First-principles data

crystal	system	theory	remark	result
a-InGaZnO (In:Ga:Zn = 2:3:1)	O atom (neighbours Ga at 1.92 Å (which has 4 O), Ga at 2.15 Å (5 O), In at 2.17 Å (5 O), In at 2.26 Å (6 O)), defect-free, quenched sample 7	r2SCAN ΔSCF	not checked against measurements; a learned potential made the glass	O 1s core-level shift (CLS) from the mean O binding energy in the pristine film 0.41 eV
a single Mn adatom at an A step (with a square microfacet) of Ti(0001)	-	r2SCAN+rVV10	this method missed its lab check on metal adatoms; the adatom is metastable, as it's lower once it enters or rearranges the surface; functionals disagree on its spin	E$_{ads}$(step foot) relative to the gas-phase atom (negative = exothermic) -3.620 eV